Simulation summary

When orthorhombic AgMn3AsTe2 in Imm2, No. 44 is calculated with r2SCAN+rVV10 (remark: the magnetic order is undecided), the total magnetic moment per atom is 0.00 μB/atom.
When tetragonal Ru2SrK2O7 in I4/mmm, No. 139 is calculated with DFT-r2SCAN, the total magnetic moment per atom is 0.00 μB/atom.
We ran DFT-r2SCAN on rhombohedral CoV2Hf in R3m, No. 160 and found that its total magnetic moment per atom is 0.25 μB/atom.
When monoclinic NbIn2O3 in P21/c, No. 14 is calculated with DFT-r2SCAN, the total magnetic moment per atom is 0.00 μB/atom.
We ran DFT-r2SCAN on trigonal Cr3V2Si in P-3m1, No. 164 and found that its total magnetic moment per atom is 0.37 μB/atom.
We ran DFT-r2SCAN on YAu3P2 in C2/m and found that its total magnetic moment per atom is 0.00 μB/atom.
When TlTcO3 in Pm-3m is calculated with DFT-r2SCAN, the total magnetic moment per atom is 0.00 μB/atom.
When orthorhombic Ni2CoZrP in Pmma, No. 51 is calculated with r2SCAN+rVV10 (remark: the magnetic order is undecided), the total magnetic moment per atom is 0.00 μB/atom.
When hexagonal RuFe3Lu2 in P63/mmc, No. 194 is calculated with DFT-PBEsol, the total magnetic moment per atom is 0.00 μB/atom.
When trigonal ZnVC in P3m1, No. 156 is calculated with DFT-r2SCAN, the total magnetic moment per atom is 0.00 μB/atom.
We ran DFT-r2SCAN on NiPd11Tl4H3 in Pmmm (remark: the magnetic order is undecided) and found that its total magnetic moment per atom is 0.04 μB/atom.
When monoclinic MnNi4MgO7 in C2/m, No. 12 is calculated with DFT-HSE06 (remark: the magnetic order is undecided), the total magnetic moment per atom is 0.23 μB/atom.
When monoclinic In3Co3P4 in P21/m, No. 11 is calculated with r2SCAN+rVV10 (remark: the magnetic order is undecided), the total magnetic moment per atom is 0.00 μB/atom.
When triclinic RuSiO6 in P-1, No. 2 is calculated with r2SCAN+rVV10 (remark: the magnetic order is undecided), the total magnetic moment per atom is 0.25 μB/atom.
When rhombohedral Nb5N2 in R-3m, No. 166 is calculated with DFT-r2SCAN, the total magnetic moment per atom is 0.00 μB/atom.
When trigonal TiFe2BaO6 in P3m1, No. 156 is calculated with r2SCAN+U (remark: the magnetic order is undecided), the total magnetic moment per atom is 0.25 μB/atom.
When rhombohedral Mo3Fe2Ag4O14 in R3m, No. 160 is calculated with r2SCAN+U, the total magnetic moment per atom is 0.00 μB/atom.
When tetragonal Sn2O in P4/nmm, No. 129 is calculated with r2SCAN+rVV10, the total magnetic moment per atom is 0.00 μB/atom.
We ran DFT-r2SCAN on hexagonal Ti2Zr in P6/mmm, No. 191 and found that its total magnetic moment per atom is 0.00 μB/atom.
When monoclinic ZnY2SrO5 in P21/c, No. 14 is calculated with DFT-r2SCAN, the total magnetic moment per atom is 0.00 μB/atom.
When monoclinic Cr2Si5O12 in C2/m, No. 12 is calculated with r2SCAN+U, the total magnetic moment per atom is 0.00 μB/atom.
We ran DFT-r2SCAN on BaMgSn2Se6 in P-1 and found that its total magnetic moment per atom is 0.00 μB/atom.
When GeSiS in P2 is calculated with r2SCAN+rVV10, the total magnetic moment per atom is 0.00 μB/atom.
We ran r2SCAN+rVV10 on monoclinic In3AsS6 in C2, No. 5 and found that its total magnetic moment per atom is 0.00 μB/atom.